We ran PBEsol on hcp Co [P6₃/mmc, No. 194] (under 20 GPa) and found that its volume strain εV is -6.668 %. When PbSrZrSnO6 [P4/mmm] (at 5 GPa) is calculated with PBEsol, the volume strain εV is -2.838 %.